Computed values

formula & space group & case & functional & remark & WF [eV] \\
\hline
YCu4 intermetallic & #139 & (001) face, thickness t = 6.7 Å & r2SCAN meta-GGA & - & 3.5 \\
Cu8In intermetallic & #139 & (100) face, thickness t = 3.9 Å & r2SCAN meta-GGA & doubtful & 4.3 \\